Computed values

OFR2 gives Ti2WSn (Cmcm) a theoretical E$_g$ of 0.00 eV.